{"formula": "wurtzite GaN", "sg": "#186", "case": "Ga monovacancy, spin state with total moment 1 μB for defect charge -2 and 0 μB for defect charge -3", "xc": "HSE06 + one-dimensional multiphonon theory", "remark": "such values missed their lab check badly, and real capture can be far faster", "electron capture cross section by direct multiphonon emission at room temperature for the defect in charge state -2 [cm²]": 2.3e-20, "electron capture cross section by direct multiphonon emission at 150 K for the defect in charge state -2 [cm²]": 2.5e-21, "electron capture cross section by direct multiphonon emission at 450 K for the defect in charge state -2 [cm²]": 6.6e-20, "Cn (300 K, direct multiphonon capture, defect charge q = -2 before capture) [cm³/s]": 5.9e-13, "Eσ for electron capture near 300 K, initial charge state q = -2 [eV]": 0.07}
{"formula": "4H-SiC", "sg": "#186", "case": "Ir interstitial defect, spin state with total moment 1 μB for defect charge 0 and 0 μB for defect charge -1", "xc": "HSE06 + one-dimensional multiphonon theory", "remark": "from an extrapolated curve; other routes probably dominate; such values missed their lab check badly, and real capture can be far faster", "direct nonradiative multiphonon hole capture cross section at room temperature, initial charge state -1 [cm²]": 1.6e-22, "direct nonradiative multiphonon hole capture cross section at T = 150 K, initial charge state -1 [cm²]": 7.9e-23, "direct nonradiative multiphonon hole capture cross section at T = 450 K, initial charge state -1 [cm²]": 5.1e-22, "direct multiphonon rate coefficient for hole capture at room temperature into the defect with initial charge q = -1 [cm³/s]": 1.5e-15, "thermal activation energy of σp near 300 K, hole capture by the defect in charge state -1 [eV]": 0.05}
{"formula": "monoclinic HfO2", "sg": "P21/c", "case": "Tc on Hf's site, net spin 1 μB at charge -2 and 0 μB at charge -3", "xc": "DD-r2SCAN + one-dimensional multiphonon theory with HSE06 coupling", "remark": "one charge is never the lowest (negative U); a lower electronic state was found; the carrier changes its orbital on the way; one vibration describes it poorly; such values missed their lab check badly, and real capture can be far faster", "electron capture cross section by direct multiphonon emission at room temperature for the defect in charge state -2 [cm²]": 3.3e-21}
{"formula": "beta-Si3N4", "sg": "#176", "case": "pair made of a substitutional P impurity at the Si site and a H interstitial defect, μ_tot(q = +2) = 0 μB, μ_tot(q = +1) = 1 μB, q = +2 in a metastable atomic configuration", "xc": "r2SCAN + one-dimensional multiphonon theory with HSE06 coupling", "remark": "a lower electronic state was found; it has rearranged away from the named sites; one charge is never the lowest (negative U); the pair isn't bound at some charges; the carrier changes its orbital on the way; one vibration describes it poorly; such values missed their lab check badly, and real capture can be far faster", "direct nonradiative multiphonon hole capture cross section at room temperature, initial charge state +1 [cm²]": 4.1e-23}
{"formula": "alpha-quartz SiO2", "sg": "#154", "case": "substitutional Y impurity at the Si site, spin state with total moment 2 μB for defect charge +1 and 1 μB for defect charge 0", "xc": "HSE06 + one-dimensional multiphonon theory", "remark": "it has rearranged away from the named sites; the same atoms are lower as another defect; the carrier changes its orbital on the way; from an extrapolated curve; other routes probably dominate; such values missed their lab check badly, and real capture can be far faster", "direct nonradiative multiphonon hole capture cross section at room temperature, initial charge state 0 [cm²]": 1.3e-15, "direct nonradiative multiphonon hole capture cross section at T = 150 K, initial charge state 0 [cm²]": 1.9e-15, "direct nonradiative multiphonon hole capture cross section at T = 450 K, initial charge state 0 [cm²]": 1e-15, "direct multiphonon rate coefficient for hole capture at room temperature into the defect with initial charge q = 0 [cm³/s]": 7.3e-09, "thermal activation energy of σp near 300 K, hole capture by the defect in charge state 0 [eV]": -0.02}
{"formula": "diamond cubic Si", "sg": "Fd-3m", "case": "interstitial B, net spin 0 μB at charge +1 and 1 μB at charge 0", "xc": "HISS + one-dimensional multiphonon theory with HSE06 coupling", "remark": "one charge is never the lowest (negative U); the carrier changes its orbital on the way; from an extrapolated curve; other routes probably dominate; such values missed their lab check badly, and real capture can be far faster", "electron capture cross section by direct multiphonon emission at room temperature for the defect in charge state +1 [cm²]": 2.2e-15}
{"formula": "InGaZnO4", "sg": "P2/m", "case": "Os on Ga's site, with its cations ordered, net spin 2 μB at charge +3 and 1 μB at charge +2", "xc": "HISS + one-dimensional multiphonon theory with HSE06 coupling", "remark": "the carrier changes its orbital on the way; from an extrapolated curve; other routes probably dominate; such values missed their lab check badly, and real capture can be far faster", "electron capture cross section by direct multiphonon emission at room temperature for the defect in charge state +3 [cm²]": 2e-21}
{"formula": "β-Ga2O3", "sg": "C2/m", "case": "interstitial N, net spin 1 μB at charge +2 and 2 μB at charge +1, in a metastable form at charge +2", "xc": "DD-r2SCAN + one-dimensional multiphonon theory with HSE06 coupling", "remark": "the host also self-traps holes; from an extrapolated curve; other routes probably dominate; the repulsion is overstated; such values missed their lab check badly, and real capture can be far faster", "direct nonradiative multiphonon hole capture cross section at room temperature, initial charge state +1 [cm²]": 1.4e-20}
{"formula": "sapphire (Al2O3)", "case": "Rh interstitial defect, μ_tot(q = +3) = 0 μB, μ_tot(q = +2) = 1 μB, q = +2 in a metastable atomic configuration", "xc": "HISS + one-dimensional multiphonon theory with HSE06 coupling", "remark": "from an extrapolated curve; other routes probably dominate; such values missed their lab check badly, and real capture can be far faster", "electron capture cross section by direct multiphonon emission at room temperature for the defect in charge state +3 [cm²]": 1.9e-24}